Within DFT-r2SCAN, near-interface oxygen vacancy in a-HfO2/a-InGaZnO4 (5.7 Å into the amorphous HfO2 from interface 1) (remark: one site in one model; shallow levels aren't counted; a lower structure may be missing) is found to have a stable charge across the gap of amorphous InGaZnO4 of 2 e.
near-interface oxygen vacancy in a-Al2O3/a-InGaZnO4 (3.2 Å into the amorphous Al2O3 from interface 1, at a site bonded to 4 Al) was studied in DFT-r2SCAN (remark: one site in one model; shallow levels aren't counted; the defect moves or rebonds away from this site; a lower structure may be missing), where its stable charge across the gap of amorphous InGaZnO4 equals 2 e.
Within DFT-r2SCAN, near-interface C_O in a-SiO2/a-InGaZnO4 (model 2) (6.6 Å into the amorphous InGaZnO4 from interface 1) (remark: one site in one model; shallow levels aren't counted; includes a wider rearrangement of the stack) is found to have a stable charge across the gap of amorphous InGaZnO4 of 4 e.